Calculated properties

CaGeB2O6 in R-3 (temperature: 300) was studied in HSE06, where its lattice thermal conductivity (LTC) along the highest-LTC direction, HSE06-BTE, 300 K equals 15.07 W/(m K), its direction-averaged LTC in the isotopically pure limit at room temperature (phonon BTE at the HSE06 level) equals 13.12 W/(m K), its 4ph share of the total scattering rate of heat-carrying phonons at room temperature (HSE06 phonon BTE) equals 3.4 %, its mean free path above which phonons carry half of the heat at room temperature (Boltzmann transport, HSE06) equals 47.4 nm, its 300 K lattice thermal conductivity (LTC) along a from the Peierls–Boltzmann equation using HSE06 equals 15.07 W/(m K) and its b-axis lattice thermal conductivity at room temperature (HSE06, phonon BTE) equals 15.07 W/(m K).
Within HSE06, CaTi2O5 in Pmmn is found to have a lattice thermal conductivity (LTC) along the highest-LTC direction, HSE06-BTE, 300 K of 7.24 W/(m K).
AlCoO3 in R-3 (temperature: 300) was studied in HSE06, where its lattice thermal conductivity (LTC) along the highest-LTC direction, HSE06-BTE, 300 K equals 44.76 W/(m K), its direction-averaged LTC in the isotopically pure limit at room temperature (phonon BTE at the HSE06 level) equals 44.17 W/(m K), its 4ph share of the total scattering rate of heat-carrying phonons at room temperature (HSE06 phonon BTE) equals 1.7 %, its mean free path above which phonons carry half of the heat at room temperature (Boltzmann transport, HSE06) equals 81.2 nm, its 300 K lattice thermal conductivity (LTC) along a from the Peierls–Boltzmann equation using HSE06 equals 44.76 W/(m K) and its b-axis lattice thermal conductivity at room temperature (HSE06, phonon BTE) equals 44.76 W/(m K).
Within HSE06, magnesite (MgCO3) in R-3c (temperature: 300, grain: 20) is found to have a lattice thermal conductivity (LTC) along the highest-LTC direction, HSE06-BTE, 300 K of 15.31 W/(m K), a direction-averaged LTC in the isotopically pure limit at room temperature (phonon BTE at the HSE06 level) of 15.57 W/(m K), a 4ph share of the total scattering rate of heat-carrying phonons at room temperature (HSE06 phonon BTE) of 13.9 %, a mean free path above which phonons carry half of the heat at room temperature (Boltzmann transport, HSE06) of 18.6 nm, a 300 K lattice thermal conductivity (LTC) along a from the Peierls–Boltzmann equation using HSE06 of 15.31 W/(m K) and a b-axis lattice thermal conductivity at room temperature (HSE06, phonon BTE) of 15.31 W/(m K). Experimentally, MgCO3 (R-3c) has a thermal conductivity of 5.83 W/(m K) (magnesite).
ZrHf2N4 in Cmcm (temperature: 300) was studied in HSE06, where its lattice thermal conductivity (LTC) along the highest-LTC direction, HSE06-BTE, 300 K equals 19.21 W/(m K), its direction-averaged LTC in the isotopically pure limit at room temperature (phonon BTE at the HSE06 level) equals 12.36 W/(m K), its 4ph share of the total scattering rate of heat-carrying phonons at room temperature (HSE06 phonon BTE) equals 11.8 %, its mean free path above which phonons carry half of the heat at room temperature (Boltzmann transport, HSE06) equals 17.5 nm, its 300 K lattice thermal conductivity (LTC) along a from the Peierls–Boltzmann equation using HSE06 equals 19.21 W/(m K) and its b-axis lattice thermal conductivity at room temperature (HSE06, phonon BTE) equals 9.69 W/(m K).
VCu2LiSe4 in P-42m (temperature: 300) was studied in HSE06, where its lattice thermal conductivity (LTC) along the highest-LTC direction, HSE06-BTE, 300 K equals 5.80 W/(m K), its direction-averaged LTC in the isotopically pure limit at room temperature (phonon BTE at the HSE06 level) equals 4.98 W/(m K), its 4ph share of the total scattering rate of heat-carrying phonons at room temperature (HSE06 phonon BTE) equals 20.2 %, its mean free path above which phonons carry half of the heat at room temperature (Boltzmann transport, HSE06) equals 82.5 nm, its 300 K lattice thermal conductivity (LTC) along a from the Peierls–Boltzmann equation using HSE06 equals 5.80 W/(m K) and its b-axis lattice thermal conductivity at room temperature (HSE06, phonon BTE) equals 5.80 W/(m K).
Ni2ZnO4 in I41/amd (temperature: 300) was studied in HSE06 (remark: without scattering by spins), where its lattice thermal conductivity (LTC) along the highest-LTC direction, HSE06-BTE, 300 K equals 30.12 W/(m K), its direction-averaged LTC in the isotopically pure limit at room temperature (phonon BTE at the HSE06 level) equals 28.62 W/(m K), its 300 K lattice thermal conductivity (LTC) along a from the Peierls–Boltzmann equation using HSE06 equals 30.12 W/(m K), its b-axis lattice thermal conductivity at room temperature (HSE06, phonon BTE) equals 30.12 W/(m K) and its lattice thermal conductivity along the c axis at room temperature (BTE, HSE06) equals 22.49 W/(m K).
Mo2WZn2O8 in Cmc21 (temperature: 300) was studied in HSE06, where its lattice thermal conductivity (LTC) along the highest-LTC direction, HSE06-BTE, 300 K equals 11.55 W/(m K), its direction-averaged LTC in the isotopically pure limit at room temperature (phonon BTE at the HSE06 level) equals 9.36 W/(m K), its 4ph share of the total scattering rate of heat-carrying phonons at room temperature (HSE06 phonon BTE) equals 5.4 %, its mean free path above which phonons carry half of the heat at room temperature (Boltzmann transport, HSE06) equals 69.6 nm, its 300 K lattice thermal conductivity (LTC) along a from the Peierls–Boltzmann equation using HSE06 equals 9.96 W/(m K) and its b-axis lattice thermal conductivity at room temperature (HSE06, phonon BTE) equals 11.55 W/(m K).
Mn3Rb2S4 in Ibam (temperature: 300) was studied in HSE06 (remark: without scattering by spins), where its lattice thermal conductivity (LTC) along the highest-LTC direction, HSE06-BTE, 300 K equals 1.55 W/(m K), its direction-averaged LTC in the isotopically pure limit at room temperature (phonon BTE at the HSE06 level) equals 1.14 W/(m K), its 300 K lattice thermal conductivity (LTC) along a from the Peierls–Boltzmann equation using HSE06 equals 1.55 W/(m K), its b-axis lattice thermal conductivity at room temperature (HSE06, phonon BTE) equals 1.18 W/(m K) and its lattice thermal conductivity along the c axis at room temperature (BTE, HSE06) equals 0.67 W/(m K).
Ga2CdSiP4 in I-42m (temperature: 300) was studied in HSE06, where its lattice thermal conductivity (LTC) along the highest-LTC direction, HSE06-BTE, 300 K equals 26.55 W/(m K), its direction-averaged LTC in the isotopically pure limit at room temperature (phonon BTE at the HSE06 level) equals 26.00 W/(m K), its 4ph share of the total scattering rate of heat-carrying phonons at room temperature (HSE06 phonon BTE) equals 7.6 %, its mean free path above which phonons carry half of the heat at room temperature (Boltzmann transport, HSE06) equals 522.9 nm, its 300 K lattice thermal conductivity (LTC) along a from the Peierls–Boltzmann equation using HSE06 equals 26.55 W/(m K) and its b-axis lattice thermal conductivity at room temperature (HSE06, phonon BTE) equals 26.55 W/(m K).
Within HSE06, ZnMgS2 in I-42d (temperature: 300) is found to have a lattice thermal conductivity (LTC) along the highest-LTC direction, HSE06-BTE, 300 K of 15.57 W/(m K), a direction-averaged LTC in the isotopically pure limit at room temperature (phonon BTE at the HSE06 level) of 15.30 W/(m K), a 4ph share of the total scattering rate of heat-carrying phonons at room temperature (HSE06 phonon BTE) of 8.4 %, a mean free path above which phonons carry half of the heat at room temperature (Boltzmann transport, HSE06) of 190.1 nm, a 300 K lattice thermal conductivity (LTC) along a from the Peierls–Boltzmann equation using HSE06 of 14.39 W/(m K) and a b-axis lattice thermal conductivity at room temperature (HSE06, phonon BTE) of 14.39 W/(m K).
Within HSE06, Be2SiO4 in I-42d (temperature: 300) is found to have a lattice thermal conductivity (LTC) along the highest-LTC direction, HSE06-BTE, 300 K of 85.35 W/(m K), a direction-averaged LTC in the isotopically pure limit at room temperature (phonon BTE at the HSE06 level) of 85.84 W/(m K), a 4ph share of the total scattering rate of heat-carrying phonons at room temperature (HSE06 phonon BTE) of 2.0 %, a mean free path above which phonons carry half of the heat at room temperature (Boltzmann transport, HSE06) of 124.1 nm, a 300 K lattice thermal conductivity (LTC) along a from the Peierls–Boltzmann equation using HSE06 of 85.35 W/(m K) and a b-axis lattice thermal conductivity at room temperature (HSE06, phonon BTE) of 85.35 W/(m K).
MnNi4O5 in R-3m (temperature: 300, grain: 20) was studied in HSE06 (remark: without scattering by spins), where its lattice thermal conductivity (LTC) along the highest-LTC direction, HSE06-BTE, 300 K equals 20.99 W/(m K), its direction-averaged LTC in the isotopically pure limit at room temperature (phonon BTE at the HSE06 level) equals 20.93 W/(m K), its 300 K lattice thermal conductivity (LTC) along a from the Peierls–Boltzmann equation using HSE06 equals 20.29 W/(m K), its b-axis lattice thermal conductivity at room temperature (HSE06, phonon BTE) equals 20.29 W/(m K) and its lattice thermal conductivity along the c axis at room temperature (BTE, HSE06) equals 20.99 W/(m K).
Within HSE06, SnGa3NaP4 in P3m1 (temperature: 300) is found to have a lattice thermal conductivity (LTC) along the highest-LTC direction, HSE06-BTE, 300 K of 11.23 W/(m K), a direction-averaged LTC in the isotopically pure limit at room temperature (phonon BTE at the HSE06 level) of 8.29 W/(m K), a 4ph share of the total scattering rate of heat-carrying phonons at room temperature (HSE06 phonon BTE) of 17.1 %, a mean free path above which phonons carry half of the heat at room temperature (Boltzmann transport, HSE06) of 42.5 nm, a 300 K lattice thermal conductivity (LTC) along a from the Peierls–Boltzmann equation using HSE06 of 11.23 W/(m K) and a b-axis lattice thermal conductivity at room temperature (HSE06, phonon BTE) of 11.23 W/(m K).
Zn2Ge5N8 in Pmn21 (temperature: 300) was studied in HSE06, where its lattice thermal conductivity (LTC) along the highest-LTC direction, HSE06-BTE, 300 K equals 79.24 W/(m K), its direction-averaged LTC in the isotopically pure limit at room temperature (phonon BTE at the HSE06 level) equals 68.61 W/(m K), its 4ph share of the total scattering rate of heat-carrying phonons at room temperature (HSE06 phonon BTE) equals 2.6 %, its mean free path above which phonons carry half of the heat at room temperature (Boltzmann transport, HSE06) equals 449.5 nm, its 300 K lattice thermal conductivity (LTC) along a from the Peierls–Boltzmann equation using HSE06 equals 63.22 W/(m K) and its b-axis lattice thermal conductivity at room temperature (HSE06, phonon BTE) equals 44.73 W/(m K).
Within HSE06, Bi3NaGe2As6O24 in P-3 (temperature: 300) is found to have a lattice thermal conductivity (LTC) along the highest-LTC direction, HSE06-BTE, 300 K of 6.55 W/(m K), a direction-averaged LTC in the isotopically pure limit at room temperature (phonon BTE at the HSE06 level) of 4.76 W/(m K), a 4ph share of the total scattering rate of heat-carrying phonons at room temperature (HSE06 phonon BTE) of 8.3 %, a mean free path above which phonons carry half of the heat at room temperature (Boltzmann transport, HSE06) of 9.0 nm, a 300 K lattice thermal conductivity (LTC) along a from the Peierls–Boltzmann equation using HSE06 of 6.55 W/(m K) and a b-axis lattice thermal conductivity at room temperature (HSE06, phonon BTE) of 6.55 W/(m K).
wurtzite AlN (temperature: 300) was studied in HSE06, where its lattice thermal conductivity (LTC) along the highest-LTC direction, HSE06-BTE, 300 K equals 343.68 W/(m K), its direction-averaged LTC in the isotopically pure limit at room temperature (phonon BTE at the HSE06 level) equals 333.49 W/(m K), its 4ph share of the total scattering rate of heat-carrying phonons at room temperature (HSE06 phonon BTE) equals 2.0 %, its mean free path above which phonons carry half of the heat at room temperature (Boltzmann transport, HSE06) equals 260.4 nm, its 300 K lattice thermal conductivity (LTC) along a from the Peierls–Boltzmann equation using HSE06 equals 343.68 W/(m K) and its b-axis lattice thermal conductivity at room temperature (HSE06, phonon BTE) equals 343.68 W/(m K). Measurements on it find a thermal conductivity of 180 W/(m K) (substrate ceramic).
Within HSE06, MoCs2SiN4 in F-43m (temperature: 300) is found to have a lattice thermal conductivity (LTC) along the highest-LTC direction, HSE06-BTE, 300 K of 7.17 W/(m K), a direction-averaged LTC in the isotopically pure limit at room temperature (phonon BTE at the HSE06 level) of 7.24 W/(m K), a 4ph share of the total scattering rate of heat-carrying phonons at room temperature (HSE06 phonon BTE) of 12.9 %, a mean free path above which phonons carry half of the heat at room temperature (Boltzmann transport, HSE06) of 6.7 nm, a 300 K lattice thermal conductivity (LTC) along a from the Peierls–Boltzmann equation using HSE06 of 7.17 W/(m K) and a b-axis lattice thermal conductivity at room temperature (HSE06, phonon BTE) of 7.17 W/(m K).
TiGe7O16 in Cmmm (temperature: 300) was studied in HSE06, where its lattice thermal conductivity (LTC) along the highest-LTC direction, HSE06-BTE, 300 K equals 32.41 W/(m K), its direction-averaged LTC in the isotopically pure limit at room temperature (phonon BTE at the HSE06 level) equals 29.27 W/(m K), its 4ph share of the total scattering rate of heat-carrying phonons at room temperature (HSE06 phonon BTE) equals 3.6 %, its mean free path above which phonons carry half of the heat at room temperature (Boltzmann transport, HSE06) equals 80.3 nm, its 300 K lattice thermal conductivity (LTC) along a from the Peierls–Boltzmann equation using HSE06 equals 26.09 W/(m K) and its b-axis lattice thermal conductivity at room temperature (HSE06, phonon BTE) equals 26.62 W/(m K).
Within HSE06, Nb3Ta3Mg3O11 in P3m1 (temperature: 300) is found to have a lattice thermal conductivity (LTC) along the highest-LTC direction, HSE06-BTE, 300 K of 17.51 W/(m K), a direction-averaged LTC in the isotopically pure limit at room temperature (phonon BTE at the HSE06 level) of 15.98 W/(m K), a 4ph share of the total scattering rate of heat-carrying phonons at room temperature (HSE06 phonon BTE) of 1.4 %, a mean free path above which phonons carry half of the heat at room temperature (Boltzmann transport, HSE06) of 151.8 nm, a 300 K lattice thermal conductivity (LTC) along a from the Peierls–Boltzmann equation using HSE06 of 17.51 W/(m K) and a b-axis lattice thermal conductivity at room temperature (HSE06, phonon BTE) of 17.51 W/(m K).
Zn3HgAg2Tl2As4Se12 in C2 (temperature: 300) was studied in HSE06, where its lattice thermal conductivity (LTC) along the highest-LTC direction, HSE06-BTE, 300 K equals 0.25 W/(m K), its direction-averaged LTC in the isotopically pure limit at room temperature (phonon BTE at the HSE06 level) equals 0.25 W/(m K), its 4ph share of the total scattering rate of heat-carrying phonons at room temperature (HSE06 phonon BTE) equals 25.1 %, its mean free path above which phonons carry half of the heat at room temperature (Boltzmann transport, HSE06) equals 1.1 nm, its 300 K lattice thermal conductivity (LTC) along a from the Peierls–Boltzmann equation using HSE06 equals 0.25 W/(m K) and its b-axis lattice thermal conductivity at room temperature (HSE06, phonon BTE) equals 0.24 W/(m K).
Within HSE06, CaZr2Ge2O12B2 in R-3 (temperature: 300) is found to have a lattice thermal conductivity (LTC) along the highest-LTC direction, HSE06-BTE, 300 K of 9.67 W/(m K), a direction-averaged LTC in the isotopically pure limit at room temperature (phonon BTE at the HSE06 level) of 7.99 W/(m K), a 4ph share of the total scattering rate of heat-carrying phonons at room temperature (HSE06 phonon BTE) of 3.3 %, a mean free path above which phonons carry half of the heat at room temperature (Boltzmann transport, HSE06) of 43.3 nm, a 300 K lattice thermal conductivity (LTC) along a from the Peierls–Boltzmann equation using HSE06 of 9.67 W/(m K) and a b-axis lattice thermal conductivity at room temperature (HSE06, phonon BTE) of 9.67 W/(m K).
Within HSE06, CuInCr4S8 in F-43m (temperature: 300) (remark: without scattering by spins) is found to have a lattice thermal conductivity (LTC) along the highest-LTC direction, HSE06-BTE, 300 K of 12.18 W/(m K), a direction-averaged LTC in the isotopically pure limit at room temperature (phonon BTE at the HSE06 level) of 12.25 W/(m K), a 300 K lattice thermal conductivity (LTC) along a from the Peierls–Boltzmann equation using HSE06 of 12.18 W/(m K), a b-axis lattice thermal conductivity at room temperature (HSE06, phonon BTE) of 12.18 W/(m K) and a lattice thermal conductivity along the c axis at room temperature (BTE, HSE06) of 12.18 W/(m K).